First-principles data

bare Ru(0001), surface Ru atom (bonded to 9 Ru, and to Cl and Hf of the adsorbate; level with the adsorbate-free surface's top heavy atom) beside intact adsorbed HfCl4, coverage 0.99 per nm²; r2SCAN ΔSCF on r2SCAN+rVV10 geometries (remark: its lab check passed, but had no case like this); ruthenium 3d5/2 electron binding energy below the Fermi level after calibration against a single experimental peak 279.75 eV; Ru 3d5/2 binding energy shift relative to the substrate peak -0.25 eV; Ru 3d5/2 CLS in the initial-state approximation, relative to the substrate peak -0.22 eV; Ru 3d5/2 XPS shift due to final-state effects, measured from the substrate's own peak -0.03 eV